Simulation summary

Task: estimate the DFT (r2SCAN) result for CaCu5-type GdFe5 (P6/mmm).
Answer: formation energy 0.00 eV per atom

Q: What does r2SCAN+U give for double perovskite La2NiO6Ru?
A: The formation energy is -2.60 eV per atom.

Task: estimate the DFT (r2SCAN) result for As2CoZr6 (P-62m).
Answer: formation energy -0.78 eV per atom

Task: estimate the r2SCAN+rVV10 result for Ga2V4O9 (P-3c1).
Answer: formation energy -2.48 eV per atom

Q: What does DFT (r2SCAN) give for AsAu3Sr2 (Imm2)?
A: The formation energy is -0.90 eV per atom.

Q: What does DFT (r2SCAN) give for NaCu3Sb2 (R-3m)?
A: The formation energy is -0.15 eV per atom.

Task: estimate the DFT (r2SCAN) result for CuSn3Sr (Cmmm).
Answer: formation energy -0.36 eV per atom

Q: What does r2SCANh give for Mn2Se4Zn (Fd-3m)?
A: The formation energy is -0.80 eV per atom.